First-principles data

MACE-MPA-0 (machine-learned potential) run on GaInNNi6 [F-43m, no. 216] finished: average volume per atom = 11.7 Å^3/atom
GGA-PBEsol run on TaCo3 [P63/mmc], (0001) surface, 4.1 Å film finished: surface energy per unit area = 2.84 J/m2
OFR2 run on Al4CoPtRu2 [P4/mmm, no. 123] finished: calculated energy band gap = 0.00 eV
DFT-LDA run on CdHgS2 [R3m, no. 160], (11-20) facet, 8.3-Å-thick slab (remark: doubtful: it includes the strain energy of another functional's geometry) finished: surface energy per unit area = 0.41 J/m2
r2SCAN meta-GGA run on Pb3S2Se [C2/c, no. 15], (0 1 0) facet, 12.7-Å-thick slab finished: surface energy per unit area = 0.31 J/m2
HSE06+D3 run on Ga2AlInSe6 [Cm] finished: average volume per atom = 24.4 Å^3/atom
r2SCAN meta-GGA run on MoO2, thin (111)-oriented layer, ~8 Å thick, outermost O replaced by Se finished: work function φ = 5.10 eV
SevenNet-l3i5 (machine-learned potential) run on C3Cr2NTi2 [R-3m, no. 166], (11-20) facet, 4.4-Å-thick slab finished: surface energy per unit area = 2.68 J/m2
r2SCAN meta-GGA run on Co5Ni2Ga [Amm2], neutral Ni-on-Co antisite (site 1 of 3), 32-atom cell finished: density of states N(E) averaged over approximately EF ± 0.4 eV = 0.803 states/eV per atom, spin polarization near the Fermi level = -61.07 %, total spin moment ms of the cell = 38.16 μB, largest atomic spin magnetic moment = 1.980 μB
r2SCAN+rVV10 run on Mg6O8Ti [Fm-3m, no. 225], neutral Ti interstitial, 30-atom host supercell finished: total spin moment ms of the cell = 2 μB, largest atomic spin magnetic moment = 1.072 μB
GGA-PBEsol run on SnTe4Y4 [C2/m, no. 12], (0 1 0) facet, 6.4-Å-thick slab finished: density of states N(E) averaged over approximately EF ± 0.2 eV = 0.673 states/eV per atom
HSE06 hybrid DFT run on AgCu6 [Immm, no. 71], (1 0 0) facet, 5.3-Å-thick slab finished: work function φ = 4.26 eV
optB88-vdW run on SrHfO3 [Cmcm], Ca substituting for Sr (4-fold site), 1 in 8 (remark: doubtful: it includes the strain energy of another functional's geometry) finished: substitutional energy = 0.25 eV
HSE06 hybrid DFT run on Ta2NbVO10 [Amm2], neutral O vacancy (site 2 of 6), 28-atom cell finished: calculated widest band gap in the vicinity of the Fermi level = 2.773 eV, calculated HOMO-LUMO gap = 2.773 eV, total spin moment ms of the cell = 2 μB, largest atomic spin magnetic moment = 0.786 μB
PET-OMat-S (machine-learned potential) run on S8Sn3Ta [P2/m, no. 10], neutral missing S atom (site 2 of 4), vs. pure elements, 24 atoms/cell (remark: doubtful: it includes the strain energy of another functional's geometry) finished: energy of formation = 1.50 eV
mBEEF run on BaClN3 [P2_1/m, no. 11] finished: electron band mass = 1.13 m_e
r2SCAN meta-GGA run on C3Hf2Zr [I4/mmm, no. 139], (1 0 0) facet, 9.8-Å-thick slab finished: average nearest-neighbour interatomic distance = 2.214 Å, height difference between the highest and lowest nuclei in the film = 8.068 Å, smallest interatomic separation = 2.164 Å
HISS run on AuSc4Se3 [P2/c, no. 13] finished: density of states N(E) averaged over approximately EF ± 0.4 eV = 0.370 states/eV per atom
r2SCAN+SOC run on RhAuIn4 [P4/mmm] (remark: doubtful: it includes the strain energy of another functional's geometry) finished: E_form = -0.38 eV/atom
GGA-PBEsol run on L12 Pb3U, Ge on the Pb site, 1 out of 24 (remark: not the ground state) finished: mean dopant-site bond length (CN = 12) = 3.266 Å, change in average atomic volume = -1.171 %
GGA-PBEsol run on Cu2S4SnZn [I-4, no. 82], Be on the Sn site, 1 out of 4 (remark: doubtful: the moment doesn't fit the electron count, so bands are partly filled on this k-mesh) finished: total spin moment ms of the cell = 0.545 μB, largest atomic spin magnetic moment = 0.056 μB
r2SCAN+rVV10 run on Br6CsPbTl [P312, no. 149], (11-20) facet, 3.8-Å-thick slab finished: EA = 4.45 eV
PET-MAD-S 1.6+D3(BJ) (machine-learned potential) run on CuHg2BSeS3 [P1] finished: mixing energy relative to CuHg2BS4 and CuHg2BSe4 in the I-4 structure = 0.442 meV per atom
HSE06 hybrid DFT run on Ga3RhY2, thin (10-10)-oriented layer, slab thickness of about 14 Å, indexed in the ordered cell, Ga atoms nearest the surface replaced with Al finished: work function φ = 3.17 eV